B1 scandium nitride, neutral carbon interstitial (C$_{\mathrm{i}}$), 54 atoms/cell
functional: DFT-PBEsol
computed E$_{gap}$ (HOMO-LUMO): 0.000 eV